First-principles data

At the GGA-PBEsol level, Al5PSb4 (R3m) (remark: doubtful: the gap is so narrow that the bands may be inverted) shows a mean electron effective mass of 0.14 electron masses.
At the PET-MAD-S 1.6 (machine-learned potential) level, Ga3NAs2 (Imm2) shows a volume of 18.3 Å³ per atom.